otherwise uncovered (10-10) surface of AlN, reaction Ga(CH3)2* → GaCH3* + CH3* (decomposition of an adsorbed fragment; the group's CH3 moves to a surface Al atom that is three or more bonds from its site, and its Ga atom bonds to a surface N atom that is two bonds from its site) at two bonded surface atoms (Al-H and N-Ga(CH3)2), 1.23 nm² supercell | r2SCAN+rVV10 | length of the newly formed C-Al bond in the product 1.98 Å | length of the newly formed Ga-N bond in the product 2.14 Å